Cd3SnSe4 (space group I-42m) by HSE06 => theoretical band gap 1.6 eV